## SnCaN₂ (P4̄m2, no. 115), no spin
DFT-r2SCAN results
formation energy from the elements: -0.5 eV atom⁻¹

## Ti3GeC2 (P63/mmc), temperature: 1600
PET-MAD, by classical dynamics results
mean α<sub>L</sub> (300–1600 K) from uMLIP molecular dynamics: 9.5 ×10⁻⁶ K⁻¹

## Zn<sub>4</sub>O<sub>3</sub>S (Pmn2<sub>1</sub>, No. 31)
r2SCAN, harmonic results
softest optical mode frequency at the Γ point (r2SCAN, negative for an unstable mode): 80 cm⁻¹
highest optical phonon frequency at the Gamma point calculated with r2SCAN without LO/TO splitting: 526 cm⁻¹
DFT (r2SCAN) frequency of the lowest-lying period-doubling lattice mode (imaginary taken as negative): 53 cm⁻¹
r2SCAN imaginary soft-mode frequency (most negative value, 0 if none): 0 cm⁻¹
r²SCAN maximum phonon frequency ω<sub>max</sub>: 546 cm⁻¹
centre of gravity of the r²SCAN vibrational density of states: 286 cm⁻¹

## Mg<sub>2</sub>AsF (P2<sub>1</sub>/m, No. 11)
DFT-r2SCAN results
ρ<sub>calc</sub>: 3.48 g/cc
decomposition energy (negative if stable): 142 meV atom⁻¹
cohesive energy (E<sub>coh</sub>): 3.58 eV atom⁻¹

## Sr2OTe (P4/nmm)
derived from DFT (r2SCAN) results
r2SCAN mean-field band gap underlying one-shot GW: 1.14 eV

## ScNiSi3 (Cmmm)
DFT-r2SCAN results
formation energy from the elements: -0.6 eV atom⁻¹

## Ba-Pd-In compound BaPd<sub>2</sub>In (Pnma, No. 62)
DFT (LDA) results
ρ<sub>calc</sub>: 8.49 g/cc
decomposition energy (negative if stable): 59 meV atom⁻¹
DOS(E<sub>F</sub>): 0.47 per eV per atom

## selenium(II) iodide (SeI<sub>2</sub>) (P4<sub>2</sub>/mnm, No. 136)
optB86b-vdW results
formation energy from the elements: 0.1 eV atom⁻¹